## substitutionally In-doped MgZnO2 (Pmc21, 12.5% of Zn sites, 2.6×10²¹ cm⁻³), ordered alloy supercell, periodic charge-neutral doping, pristine r2SCAN lattice constants, SOC not included
TASK on r2SCAN geometries results
remark: the same calculation in HSE06 missed its lab check; the Fermi level is uncertain
Fermi level position above the VBM: 4.541 eV
upward shift of the absorption onset energy: 0.789 eV

## InGaZnO4 (R3m) with Ge on 4% of the Ga sites (4.9×10²⁰ cm⁻³), crystal with Ga and Zn in separate layers, periodic array of neutral dopants, at the undoped r2SCAN lattice, no spin-orbit coupling
r²SCAN results
remark: the same calculation in HSE06 missed its lab check
Fermi level position above the VBM: 2.497 eV
upward shift of the absorption onset energy: 0.755 eV
optical effective mass of the conduction electrons: 0.352 m0
unscreened Drude plasma energy: 1.39 eV

## α-Ga2O3 (R-3c) containing 1.3×10²¹ cm⁻³ substitutional Sn on Ga sites (3.12% site fraction), non-SOC calculation, ordered array of neutral impurities, host at its undoped r2SCAN lattice constants
TASK on r2SCAN geometries results
remark: the same calculation in HSE06 missed its lab check
Fermi level position above the VBM: 5.621 eV
optical effective mass of the conduction electrons: 0.461 m0
unscreened Drude plasma energy: 1.97 eV

## monoclinic β-Ga2O3 (C2/m) with 4.17% of the Ga atoms replaced by Ta (1.6×10²¹ cm⁻³), dopants: neutral and periodic, site neighbors: 6 O, lattice: undoped r2SCAN, site symmetry: m, SOC: off
r²SCAN results
remark: the same calculation in HSE06 missed its lab check
Fermi level position above the VBM: 4.391 eV
upward shift of the absorption onset energy: 1.438 eV
optical effective mass of the conduction electrons: 0.503 m0
unscreened Drude plasma energy: 2.09 eV